| Crystal | Space group | Method | Magnetic moment per atom [μ_B/atom] |
|---|---|---|---|
| LiRh6Ga | Cmmm | GGA-PBE | 0.00 |